Computed values

According to LAK on r²SCAN geometries, an O atom (bonded to 2 In and 1 Zn; 2.80 Å from the defect) at interstitial H (charge -1; as a hydroxyl; nearest metals Ga at 2.2 Å, Zn at 2.4 Å, In at 2.7 Å, Ga at 2.8 Å and Zn at 2.9 Å) in reduced-density amorphous InGaZnO4 (ρ = 5.53 g cm⁻³) (remark: such values missed their lab check; a learned potential made the glass; metals trap two of the electrons, and in HSE06 such forms are almost never as stable as charge +1; includes a lasting rearrangement of the glass) has a NQCC C_Q for ¹⁷O of 4.03 MHz.